* Sc6MgB8N3 (space group P-3m1, trigonal), spin-orbit: if heavy: phonons alone in r2SCAN, at 300 K phonon-limited resistivity at 300 K 17.45 μΩ cm, mean free path of electrons at 300 K in r2SCAN, with any correction for spin-orbit coupling 14.3 nm
* CoNi2Pd (space group P4/mmm, tetragonal): phonons alone in PBEsol, with the spins held in order, at 300 K phonon-limited resistivity at 300 K 2.34 μΩ cm, phonon-limited mean free path of electrons at 300 K 62.8 nm